Simulation summary

Ir6 Zn1 Zr5 (Immm) by DFT (r2SCAN) -> interband ε2 (0.5 eV) 42, interband ε2 (0.75 eV) 35, interband ε2 (1 eV) 31, interband ε2 (1.25 eV) 28, interband ε2 (1.5 eV) 27, interband ε2 (2 eV) 24
Cu1 Mg1 Sn2 Sr1 (I-4m2) by DFT (r2SCAN) -> interband ε2 (0.5 eV) 8.6, interband ε2 (0.75 eV) 11, interband ε2 (1 eV) 11, interband ε2 (1.25 eV) 12, interband ε2 (1.5 eV) 21, interband ε2 (2 eV) 15
Ca4 La1 Te5 (I4/mmm) by r2SCAN+rVV10 -> interband ε2 (0.5 eV) 0.18, interband ε2 (0.75 eV) 10, interband ε2 (1 eV) 2.2, interband ε2 (1.25 eV) 0.99, interband ε2 (1.5 eV) 1.4, interband ε2 (2 eV) 0.63
Ce1 Co1 Ge1 (P4/nmm) by DFT (r2SCAN) -> interband ε2 (3 eV) 11, interband ε2 (5 eV) 9.2
Ba2 Cu1 Sn2 Zn1 (P-6m2) by DFT (r2SCAN) -> interband ε2 (0.5 eV) 14, interband ε2 (0.75 eV) 20, interband ε2 (1 eV) 22, interband ε2 (1.25 eV) 28, interband ε2 (1.5 eV) 13, interband ε2 (2 eV) 8.3
TiVMoGa (F-43m) by DFT (r2SCAN) -> interband ε2 (0.5 eV) 37, interband ε2 (0.75 eV) 50, interband ε2 (1 eV) 46, interband ε2 (1.25 eV) 33, interband ε2 (1.5 eV) 34, interband ε2 (2 eV) 26
Pt2 Ti1 (Cmcm) by DFT (r2SCAN) -> interband ε2 (0.5 eV) 53, interband ε2 (0.75 eV) 42, interband ε2 (1 eV) 23, interband ε2 (1.25 eV) 22, interband ε2 (1.5 eV) 22, interband ε2 (2 eV) 21
Mg1 Pd2 Ta1 (P4/mmm) by DFT (r2SCAN) -> interband ε2 (3 eV) 9.5, interband ε2 (5 eV) 8.5